## ZrGaSe (P4/nmm), (100) surface plane, 7.3 Å film
r2SCAN results
remark: doubtful
density of states within about 0.2 eV of the Fermi energy: 0.442 states/eV per atom

## La$_{6}$CN$_{2}$ (P$\bar{1}$), (110) surface plane, 9.2 Å film
PBEsol results
density of states within about 0.2 eV of the Fermi energy: 0.975 states/eV per atom